DFT results

Task: estimate the HSE result for Cu2ZnI2Cl2 [Cmm2].
Answer: electron band mass 0.29 mₑ

Q: What does r2SCAN+rVV10 give for MgZrN2 [R-3m] (-3% (0001) biaxial strain)?
A: The calculated minimum direct energy gap is 2.109 eV.